First-principles data

formula, symmetry, functional, average electron effective mass [m_e]
monoclinic KNaLi2Be4Sb3P, Cm, DFT (PBEsol), 0.48
rhombohedral NaLa2FeO6, R-3, DFT (PBEsol), 1.39
kesterite-type copper zinc germanium selenide, -, DFT (r2SCAN), 0.06
monoclinic GaAlSe3, Cc, DFT (r2SCAN), 0.24
trigonal CdHgZn2Se4, P3m1, TASK, 0.13
rhombohedral NaSc2BiO6, R3, DFT (r2SCAN), 0.73
tetragonal AgAsN2, I-42d, DFT (LDA), 0.18
rhombohedral NaBiSe2, R3m, rSCAN, 0.19